Simulation summary

According to r²SCAN, the (100) facet of Sr2ScO3F (P4/nmm) (t_film = 10.1 Å) has a surface energy of 0.88 J/m2.
According to HSE, the (100) facet of BaMg2AgZn (I4mm) (t_film = 9.1 Å) (remark: doubtful: it includes the strain energy of another functional's geometry) has a surface energy of 0.61 J/m2.
According to SevenNet-l3i5 (machine-learned potential), the (110) facet of CrRu5Al4 (P4/mmm) (t_film = 6.3 Å) has a surface energy of 2.37 J/m2.
According to HSE12s, the (010) facet of Ta2Rh3 (Fdd2) (t_film = 9.8 Å) (remark: doubtful: it includes the strain energy of another functional's geometry) has a surface energy of 2.93 J/m2.
At the GGA-PBEsol level, the (110) facet of RhSn4 (Ccce) (t_film = 8.3 Å) shows a surface energy of 0.84 J/m2.
According to r²SCAN, the (110) facet of Zn2OSe (I-42d) (t_film = 7.2 Å) has a surface energy of 0.58 J/m2.
At the PET-OMat-S (machine-learned potential) level, the (110) surface of Ti2Ru5Al3 (P2/m) (5.5 Å film) shows a surface energy of 2.56 J/m2.
According to PET-OMAD-S (machine-learned potential), the (110) facet of HfPdAgIn (F-43m) (t_film = 9.3 Å) has a surface energy of 1.33 J/m2.
According to HSE, the (100) facet of TiAgAl2 (I-4m2) (t_film = 3.9 Å) (remark: doubtful: it includes the strain energy of another functional's geometry) has a surface energy of 1.67 J/m2.
According to HISS, the (001) facet of NiAu2 (C2/m) (t_film = 20.1 Å) (remark: doubtful: it includes the strain energy of another functional's geometry) has a surface energy of 0.88 J/m2.
At the rev-vdW-DF2 level, the (001) facet of AuAlS2 (C2/c) (t_film = 5.8 Å) (remark: doubtful: it includes the strain energy of another functional's geometry) shows a surface energy of 0.46 J/m2.
According to HSE, the (010) surface of Zr2CoNi (P21/m) (6.0 Å film) (remark: doubtful: it includes the strain energy of another functional's geometry) has a surface energy of 2.03 J/m2.
At the rMS-RPBEl level, the (100) facet of SrScIn (P4/nmm) (t_film = 9.8 Å) (remark: doubtful: it includes the strain energy of another functional's geometry) shows a surface energy of 0.83 J/m2.
According to optB88-vdW, the (11-20) facet of PtAuAg2 (R-3m) (t_film = 5.6 Å) (remark: doubtful: it includes the strain energy of another functional's geometry) has a surface energy of 1.58 J/m2.
According to SOGGA, the (001) surface of Mg2InBi (Pmmn) (10.5 Å film) has a surface energy of 0.47 J/m2.
According to GGA-PBEsol, the (001) surface of Sc3Se (Cmcm) (12.7 Å film) has a surface energy of 1.55 J/m2.
At the rMS-RPBEl level, the (010) surface of Ga3Al2NP4 (Cm) (3.7 Å film) (remark: doubtful: it includes the strain energy of another functional's geometry) shows a surface energy of 0.50 J/m2.
According to HSE, the (10-10) facet of MgLa3Zn4 (R-3m) (t_film = 5.8 Å) (remark: doubtful: it includes the strain energy of another functional's geometry) has a surface energy of 0.94 J/m2.
At the GGA-PBEsol level, the (10-10) facet of MgYTl (P-62m) (t_film = 12.9 Å) shows a surface energy of 1.28 J/m2.
According to optB88-vdW, the (11-20) facet of BaCaAu2As2 (P-3m1) (t_film = 11.1 Å) (remark: doubtful: it includes the strain energy of another functional's geometry) has a surface energy of 0.86 J/m2.
At the optB88-vdW level, the (100) surface of marcasite FeS2 (Pnnm) (4.4 Å film) (remark: doubtful: it includes the strain energy of another functional's geometry) shows a surface energy of 2.16 J/m2.
At the PET-OMat-S+D3(BJ) (machine-learned potential) level, the (100) facet of zircon-type bismuth vanadate (t_film = 7.3 Å) shows a surface energy of 0.51 J/m2.
At the HSE level, the (110) surface of Lu2Ge2O7 (C2/m) (10.7 Å film) shows a surface energy of 0.95 J/m2.
According to SevenNet-l3i5 (machine-learned potential), the (11-20) surface of Ir2InO6 (P-31m) (10.2 Å film) (remark: doubtful: the cells may differ in a second way, such as a distortion that only some of them made, so their differences needn't come from the stated change) has a surface energy of 1.17 J/m2.
At the r²SCAN level, the (110) surface of WCr (Pm-3m) (8.5 Å film) shows a surface energy of 3.56 J/m2.
According to GAM, the (100) surface of Cd2HgTe3 (Pmn21) (9.2 Å film) (remark: doubtful: it includes the strain energy of another functional's geometry) has a surface energy of 0.15 J/m2.
According to HSE, the (10-10) facet of Pt3GeBi5 (P31m) (t_film = 11.4 Å) (remark: doubtful: it includes the strain energy of another functional's geometry) has a surface energy of 0.63 J/m2.
According to r²SCAN+SOC, the (100) facet of HfNb2Sn (P21/m) (t_film = 4.2 Å) (remark: doubtful: it includes the strain energy of another functional's geometry) has a surface energy of 1.97 J/m2.
According to r²SCAN, the (110) facet of V4Fe5Al (P4/mmm) (t_film = 6.0 Å) (remark: doubtful) has a surface energy of 2.35 J/m2.
At the PET-MAD-S 1.6 (machine-learned potential) level, the (001) facet of HfTi2Sb (Cmcm) (t_film = 7.8 Å) shows a surface energy of 1.88 J/m2.
At the SOGGA level, the (11-20) facet of AuAgCuIn (P3m1) (t_film = 7.5 Å) (remark: doubtful: it includes the strain energy of another functional's geometry) shows a surface energy of 0.81 J/m2.
According to HISS, the (101) facet of Ru2CoAl3 (P4/mmm) (t_film = 13.9 Å) (remark: doubtful: it includes the strain energy of another functional's geometry) has a surface energy of 2.87 J/m2.